Relaxed structures from a DFT study of Ru(CH2CHCHCH2)(PhEt) adsorbed on Ru(0001) precovered with 7.5 NH per nm²

They can include metastable forms and reference structures, such as a clean host or a free molecule. Learned potentials proposed many of the starting structures, and made any amorphous part.

A slab (C12H28N12Ru101), relaxed in rev-vdW-DF2 with the first 50 atoms held:
153
Lattice="13.5531 0 0 -6.7765 11.7373 0 0 0 27.5" pbc="T T F"
Ru 0 1.565 6
Ru 2.711 1.565 6
Ru 5.421 1.565 6
Ru 8.132 1.565 6
Ru 10.842 1.565 6
Ru -1.355 3.912 6
Ru 1.355 3.912 6
Ru 4.066 3.912 6
Ru 6.777 3.912 6
Ru 9.487 3.912 6
Ru -2.711 6.26 6
Ru 0 6.26 6
Ru 2.711 6.26 6
Ru 5.421 6.26 6
Ru 8.132 6.26 6
Ru -4.066 8.607 6
Ru -1.355 8.607 6
Ru 1.355 8.607 6
Ru 4.066 8.607 6
Ru 6.776 8.607 6
Ru -5.421 10.955 6
Ru -2.711 10.955 6
Ru 0 10.955 6
Ru 2.711 10.955 6
Ru 5.421 10.955 6
Ru 1.355 0.782 8.138
Ru 4.066 0.782 8.138
Ru 6.777 0.782 8.138
Ru 9.487 0.782 8.138
Ru 12.198 0.782 8.138
Ru 0 3.13 8.138
Ru 2.711 3.13 8.138
Ru 5.421 3.13 8.138
Ru 8.132 3.13 8.138
Ru 10.843 3.13 8.138
Ru -1.355 5.477 8.138
Ru 1.355 5.477 8.138
Ru 4.066 5.477 8.138
Ru 6.777 5.477 8.138
Ru 9.487 5.477 8.138
Ru -2.711 7.825 8.138
Ru 0 7.825 8.138
Ru 2.711 7.825 8.138
Ru 5.421 7.825 8.138
Ru 8.132 7.825 8.138
Ru -4.066 10.172 8.138
Ru -1.355 10.172 8.138
Ru 1.355 10.172 8.138
Ru 4.066 10.172 8.138
Ru 6.777 10.172 8.138
Ru 5.428 1.57 10.248
Ru 1.362 3.901 10.247
Ru -2.705 6.235 10.243
Ru 5.422 6.253 10.236
Ru 1.359 8.618 10.242
Ru -5.431 10.963 10.238
Ru 0.017 10.953 10.245
Ru 2.707 10.955 10.241
Ru -0.001 1.55 10.288
Ru 2.719 1.551 10.277
Ru 8.123 1.566 10.283
Ru 10.844 1.557 10.291
Ru -1.351 3.925 10.314
Ru 4.076 3.911 10.263
Ru 6.785 3.921 10.274
Ru 9.475 3.91 10.258
Ru -0.019 6.253 10.262
Ru 2.696 6.26 10.272
Ru 8.154 6.251 10.278
Ru -4.061 8.616 10.284
Ru -1.342 8.606 10.265
Ru 4.073 8.604 10.271
Ru 6.774 8.618 10.272
Ru -2.707 10.966 10.26
Ru 5.432 10.954 10.271
Ru 6.734 0.798 12.345
Ru 5.419 7.786 12.348
Ru 8.111 7.815 12.313
Ru 4.13 0.876 12.368
Ru 2.74 3.107 12.351
Ru 8.059 3.086 12.419
Ru 1.382 5.472 12.437
Ru 4.018 5.508 12.364
Ru 6.809 5.513 12.379
Ru 9.449 5.519 12.445
Ru 2.7 7.837 12.353
Ru 0.023 7.853 12.444
Ru 4.09 10.122 12.442
Ru -3.967 10.152 12.438
Ru -1.392 10.173 12.352
Ru 1.31 10.188 12.431
Ru 1.436 0.757 12.469
Ru 9.432 0.788 12.458
Ru 10.805 3.122 12.54
Ru 5.426 3.191 12.456
Ru -1.371 5.532 12.55
Ru -2.717 7.913 12.455
Ru 6.792 10.106 12.457
Ru 12.2 0.754 12.602
Ru 0.041 3.115 12.553
N 2.664 10.939 13.636
N 0.116 1.522 13.729
N 10.748 1.546 13.732
N -1.36 3.928 13.717
N 1.516 3.91 13.688
N 9.33 3.936 13.664
N 0.066 6.32 13.688
N -2.814 6.383 13.697
N 1.371 8.634 13.667
N 5.438 10.783 13.727
N -5.325 10.869 13.659
N -2.624 9.439 13.773
C 5.415 4.324 14.416
H 8.169 8.114 14.446
Ru 5.624 1.781 14.545
C 4.168 5.096 14.513
C 6.63 5.156 14.544
C 4.151 6.513 14.512
C 5.363 7.315 14.486
C 6.607 6.576 14.601
H -1.367 3.935 14.747
H 1.42 3.915 14.716
H 9.392 3.917 14.693
H 0.075 6.33 14.717
H -2.777 6.386 14.727
H 1.335 8.665 14.695
H -5.324 10.889 14.687
H 2.705 10.921 14.663
H 0.14 1.536 14.759
H 10.708 1.57 14.761
H 3.225 7.01 14.809
H -2.678 9.392 14.798
H 5.436 10.799 14.757
H 3.292 4.567 14.883
H 7.516 4.659 14.938
H 5.307 8.294 14.972
C 7.823 7.298 15.137
H 5.438 3.505 15.241
H 8.655 6.583 15.204
H 0.792 11.54 15.181
H -0.906 10.882 15.252
C 6.523 0.011 15.405
H -2.905 11.623 15.38
C 3.947 0.951 15.621
H 2.991 1.482 15.568
H 6.85 8.776 16.435
C 6.255 0.954 16.451
C 7.586 7.962 16.501
C 4.917 1.422 16.566
H 8.525 8.389 16.886
H 7.049 1.431 17.032
H 4.704 2.272 17.221
H 7.214 7.229 17.234

A slab (C12H28N12Ru101), relaxed in rev-vdW-DF2 with the first 50 atoms held:
153
Lattice="13.5531 0 0 -6.7765 11.7373 0 0 0 27.5" pbc="T T F"
Ru 0 1.565 6
Ru 2.711 1.565 6
Ru 5.421 1.565 6
Ru 8.132 1.565 6
Ru 10.842 1.565 6
Ru -1.355 3.912 6
Ru 1.355 3.912 6
Ru 4.066 3.912 6
Ru 6.777 3.912 6
Ru 9.487 3.912 6
Ru -2.711 6.26 6
Ru 0 6.26 6
Ru 2.711 6.26 6
Ru 5.421 6.26 6
Ru 8.132 6.26 6
Ru -4.066 8.607 6
Ru -1.355 8.607 6
Ru 1.355 8.607 6
Ru 4.066 8.607 6
Ru 6.776 8.607 6
Ru -5.421 10.955 6
Ru -2.711 10.955 6
Ru 0 10.955 6
Ru 2.711 10.955 6
Ru 5.421 10.955 6
Ru 1.355 0.782 8.138
Ru 4.066 0.782 8.138
Ru 6.777 0.782 8.138
Ru 9.487 0.782 8.138
Ru 12.198 0.782 8.138
Ru 0 3.13 8.138
Ru 2.711 3.13 8.138
Ru 5.421 3.13 8.138
Ru 8.132 3.13 8.138
Ru 10.843 3.13 8.138
Ru -1.355 5.477 8.138
Ru 1.355 5.477 8.138
Ru 4.066 5.477 8.138
Ru 6.777 5.477 8.138
Ru 9.487 5.477 8.138
Ru -2.711 7.825 8.138
Ru 0 7.825 8.138
Ru 2.711 7.825 8.138
Ru 5.421 7.825 8.138
Ru 8.132 7.825 8.138
Ru -4.066 10.172 8.138
Ru -1.355 10.172 8.138
Ru 1.355 10.172 8.138
Ru 4.066 10.172 8.138
Ru 6.777 10.172 8.138
Ru 5.398 1.57 10.223
Ru 10.867 1.577 10.223
Ru 8.134 6.244 10.229
Ru 1.36 8.588 10.215
Ru 4.063 8.614 10.249
Ru -2.692 10.97 10.235
Ru 5.411 10.978 10.231
Ru -0.023 1.554 10.284
Ru 2.727 1.561 10.281
Ru 8.135 1.562 10.28
Ru -1.346 3.886 10.255
Ru 1.35 3.917 10.254
Ru 4.075 3.907 10.276
Ru 6.777 3.914 10.257
Ru 9.513 3.904 10.279
Ru -2.705 6.246 10.267
Ru 5.428 6.244 10.266
Ru 0.014 6.274 10.255
Ru 2.72 6.27 10.274
Ru -4.051 8.593 10.303
Ru -1.356 8.605 10.259
Ru 6.773 8.602 10.3
Ru -5.42 10.947 10.28
Ru -0.018 10.94 10.312
Ru 2.725 10.957 10.309
Ru 1.358 0.823 12.324
Ru 8.134 3.16 12.344
Ru -1.345 5.432 12.313
Ru 4.054 0.787 12.44
Ru 12.189 0.8 12.434
Ru 0.021 3.106 12.436
Ru 2.689 3.163 12.352
Ru 10.835 3.234 12.445
Ru 1.358 5.473 12.417
Ru 4.049 5.47 12.372
Ru 9.539 5.468 12.406
Ru 0.01 7.83 12.421
Ru 2.696 7.838 12.436
Ru 4.106 10.166 12.44
Ru 6.83 0.745 12.48
Ru 9.413 0.781 12.457
Ru 5.413 3.111 12.457
Ru 6.773 5.475 12.522
Ru -2.674 7.728 12.462
Ru 5.39 7.809 12.455
Ru 8.15 7.91 12.453
Ru -4.136 10.149 12.46
Ru -1.407 10.153 12.455
Ru 6.834 10.159 12.465
Ru 1.362 10.261 12.483
N 10.794 1.648 13.63
N 8.212 6.318 13.629
N 5.402 1.55 13.677
N 6.835 3.842 13.682
N 5.349 6.242 13.692
N -1.357 8.556 13.669
N 1.348 8.623 13.656
N 4.051 8.615 13.685
N -2.789 10.961 13.677
N 5.475 10.987 13.673
N 8.139 0.026 13.814
N -5.426 9.397 13.801
H 1.737 0.53 14.278
C 1.104 2.656 14.548
C 2.322 3.45 14.476
C 2.151 4.901 14.481
C -0.174 3.295 14.644
Ru -2.404 5.39 14.585
C 0.863 5.527 14.584
H 5.418 1.534 14.705
H 10.785 1.612 14.659
H 6.794 3.856 14.709
H 5.373 6.273 14.722
H 8.164 6.34 14.652
H -1.306 8.543 14.694
H 1.349 8.639 14.685
H 4.039 8.609 14.713
H -2.769 10.949 14.704
H 5.425 10.945 14.7
H 8.137 0.037 14.84
H 3.026 5.497 14.756
H -5.416 9.393 14.827
H 0.872 6.559 14.943
C 1.194 1.215 14.999
H -0.97 2.641 15.016
H 3.217 3.062 14.972
C -0.312 4.724 15.022
H 0.177 0.814 15.103
H 9.539 3.183 15.446
C 9.694 4.236 15.695
H 8.754 4.799 15.742
C -3.206 6.901 15.93
H -2.846 7.933 15.873
H 9.251 6.849 15.964
H -0.375 4.81 16.125
H 3.026 1.293 16.207
C 1.961 1.044 16.32
C 10.78 4.582 16.555
H 1.89 0.003 16.67
C -2.432 5.964 16.677
H -2.11 3.823 16.981
H 1.54 1.7 17.098
H -1.514 6.252 17.195
